DFT results

ScSbSe₃ (P2₁/m) | r2SCAN meta-GGA | bulk modulus B0: 24 GPa
BaZn2AgGe (I4mm) | PET-MAD-S 1.6 (machine-learned potential) | bulk modulus B0: 53 GPa
SnIr₂GeTe₈ (P-1) | r2SCAN meta-GGA | bulk modulus B0: 43 GPa
Pt₂W₅Mo (C2/m) | MACE-MPA-0 (machine-learned potential) | bulk modulus B0: 263 GPa
SnInS₃ (P-31m) | rVV10 | bulk modulus B0: 32 GPa
TiBa₂GeO₆ (Fm-3m) | rigid-ion Morse (force field) | bulk modulus B0: 175 GPa
ZnPt₂ScSr (I-4m2) | DFT (PBEsol) | bulk modulus B0: 94 GPa
TiZnAl (P-6m2) | SevenNet-l3i5 (machine-learned potential) | bulk modulus B0: 127 GPa
Ca2Zn3La (P4/mmm) | SevenNet-0 (machine-learned potential) | bulk modulus B0: 39 GPa
InCaO₂I (C2/m) | DFT (PBEsol) | bulk modulus B0: 56 GPa
LaYAuZn (F-43m) | SOGGA | bulk modulus B0: 72 GPa
Pd₂Ta (Cmcm) | MACE-MPA-0 (machine-learned potential) (remark: doubtful) | bulk modulus B0: 216 GPa
Li₆SbAs (P-3m1), 2/2 superlattice | DFT (PBEsol) | bulk modulus B0: 33 GPa
Al₂CaO₄ (Fd-3m) | SevenNet-l3i5+D3(BJ) (machine-learned potential) | bulk modulus B0: 160 GPa
AlInLi₂S₂Se₂ (C2) | DFT (PBEsol) | bulk modulus B0: 39 GPa
In2Al5Sb7 (R3m) | PET-MAD-S 1.6 (machine-learned potential) | bulk modulus B0: 48 GPa